We ran r2SCAN+rVV10 on O3 adsorbed on bare InAs(110) (coverage 0.64 per nm², intact) (remark: at best metastable, as a reacted form is lower in r2SCAN+rVV10; a bond of the surface opens) and found that its length of the shortest adsorbate-to-surface O-In bond is 2.17 angstrom, its length of the shortest adsorbate-to-surface O-As bond is 1.88 angstrom and its largest Δd(O-O) on adsorption is 0.210 angstrom.